Computed values

(1 0 2) In₂Ge₂Te surface (I4₁/amd) / r2SCAN+rVV10 / surface energy: 0.7 J/m2
HfZn3 (Cmcm), (310) surface / r²SCAN / surface energy: 1.5 J/m2
(101̄1) Ni₁₂Al₁₁Si surface (P3̄m1), without spin polarization / r²SCAN / surface energy: 1.7 J/m2
(1 1 2) tetragonal Heusler Rh₂FeSb surface / r²SCAN / surface energy: 1.1 J/m2
(1 0 2̄) Li₂Ca₂NdYF₁₂ surface (Pc) / r²SCAN / surface energy: 0.7 J/m2
(202̄1) ScCuSi surface (P6̄2m) / r²SCAN / surface energy: 1.7 J/m2
SrO (Pm-3m), (221) surface / r²SCAN / surface energy: 0.5 J/m2
(1 1 2) ZrNbFe₂Co₂Ga₂ surface (P4̄m2) / r2SCAN+rVV10 / surface energy: 2.3 J/m2
B2S (I41/amd), (116) surface / r²SCAN / surface energy: 1.9 J/m2
(1 0 0) Ru₂O₅ surface (C2/c) / r²SCAN / surface energy: 1.1 J/m2
Nb6VGe (Pm-3), (312) surface / r²SCAN / surface energy: 2.4 J/m2
Sc3HfH8 (Pm-3m), (221) surface / r²SCAN / surface energy: 1.4 J/m2
HgI₂ (mercuric iodide) (P3̄m1), (011̄2) facet / r2SCAN+rVV10 (remark: perhaps lowered by a distortion) / surface energy: 0.2 J/m2
(0 0 1) Mg₅Cu₂As₄ surface (P4̄m2) / r²SCAN / surface energy: 0.7 J/m2
(101̄7) Hf₂Nb₂Mn₆GaAl surface (R3m) / r²SCAN / surface energy: 2.2 J/m2
HfTi2O (Cmmm), (021) surface / r²SCAN / surface energy: 2.1 J/m2
ScOBr (scandium oxybromide) (P4/nmm), (0 0 1) facet / r2SCAN+D4 / surface energy: 0.1 J/m2
(0 0 1) NaNi₄O₈ surface (C2/m) / r²SCAN (remark: may be polar) / surface energy: 0.5 J/m2
(1 1 1) Mn₂IrAl surface (P4/mmm) / r²SCAN / surface energy: 1.9 J/m2
(1 1 2) SiCN₂ surface (Pmn2₁) / r²SCAN / surface energy: 0.6 J/m2
(2 1 1) Zr₃O surface (Imma) / r²SCAN / surface energy: 1.9 J/m2
(1 0 0) Ag₂ScInTe₄ surface (I4̄) / r²SCAN / surface energy: 0.5 J/m2
(0 1 0) TaFe₇C surface (Cmmm) / r²SCAN / surface energy: 2.2 J/m2
Cd3In4Se9 (C2), (20-1) surface / r2SCAN+rVV10 (remark: may be polar) / surface energy: 0.7 J/m2
(2 0 3̄) Y₆Co₃Ni surface (Cm) / r²SCAN / surface energy: 0.9 J/m2
(1 0 0) MgPtTe surface (F4̄3m) / r2SCAN+rVV10 / surface energy: 0.9 J/m2
Cs4Cd5PdS8 (C2), (130) surface / r2SCAN+rVV10 (remark: may be polar) / surface energy: 0.4 J/m2
Rb3SiTe3 (C2/m), (11-1) surface / r²SCAN / surface energy: 0.3 J/m2
(0 0 1) KGa₂SbSe₂ surface (P4̄m2) / r2SCAN+rVV10 (remark: may be polar) / surface energy: 0.9 J/m2
Co15Ni2Pd (P-62m), (0001) surface / r²SCAN / surface energy: 1.9 J/m2
(0 0 1) Cs₃SiSe₃ surface (C2/m) / r²SCAN / surface energy: 0.3 J/m2
(112̄0) Cs₄CI₃ surface (R3̄m) / r²SCAN / surface energy: 0.1 J/m2